DFT results

According to HSE06+D3(BJ)-ATM, Cs2TiBrICl4 (I4mm) (remark: doubtful: it includes the strain energy of another functional's geometry) has an energy of mixing from Cs2TiBrI5 and Cs2TiBrCl5 in the I4mm structure of 6.830 meV/atom.
According to HSE06+D3(BJ)-ATM, monoclinic Cs2TiBrI2Cl3 (Cm, no. 8) (remark: doubtful: it includes the strain energy of another functional's geometry) has an energy of mixing from Cs2TiBrI5 and Cs2TiBrCl5 in the I4mm structure of 16.24 meV/atom.